According to PBEsol, La4NiIn3 (space group Pmm2) has a N(E) within ~0.2 eV of E_F of 0.985 states/eV per atom.
According to PBEsol, Si3CO8 (space group C2, no. 5) has a polycrystalline P-wave velocity of 6.083 km/s, an aggregate shear-wave velocity V_S of 4.318 km/s and a Θ_D (elastic) of 612.8 K.